At the GGA-PBE level, ZrNbCN [R3m] (-1% biaxial strain in the (0001) plane) shows a calculated band gap of 0.00 eV.